First-principles data

compound  space group  functional  result
Sn2GeZnO4  No. 6  DFT (LDA)  Sn3ZnO4–Ge3ZnO4 mixing energy (Pm endmembers as reference) 6.525 meV atom⁻¹; hole conductivity effective mass (directional harmonic mean) 0.615 m₀
SnGe2ZnO4  No. 6  DFT (LDA)  Sn3ZnO4–Ge3ZnO4 mixing energy (Pm endmembers as reference) 1.205 meV atom⁻¹